Computed values

formula, space group, system, functional, remark, result
Ca₃LaNP₂, "Immm, #71", -, WC, -, theoretical energy band gap 0.5 eV
YSiGe, P6/mmm, -, r2SCAN+SOC, -, cell volume per atom 20 Å³ per atom
Pt₃CuGe₆, "R3̄m, #166", [0001] axis strained uniaxially by +3%, mBEEF, -, density of states within about 0.2 eV of the Fermi energy 0.344 states/eV per atom
Ba₄CuAuSb₂, "P4/mmm, #123", in the unit cell of Ba₄CuAuAs₂, DFT (PBEsol), doubtful: the gap is so narrow that the bands may be inverted, effective mass of electrons 0.13 m_e